First-principles data

a-InGaZnO₄ model prepared by cooling at 3 K/ps, In atom (neighbours O at 2.13, 2.16, 2.16, 2.17, 2.25 and 2.27 Å; nearest metal Zn at 3.00 Å; 2.47 Å from the defect) at interstitial H (charge +1; as a hydroxyl; nearest metals Zn at 2.3 Å, Ga at 2.4 Å, In at 2.5 Å, In at 2.8 Å and Zn at 3.0 Å) by HSE06 on r²SCAN geometries (remark: such values missed their lab check, which had only other elements; a learned potential made the glass; includes a lasting rearrangement of the glass) => QCC C_Q for In-115 -147 MHz, asymmetry parameter η of the electric field gradient tensor 0.51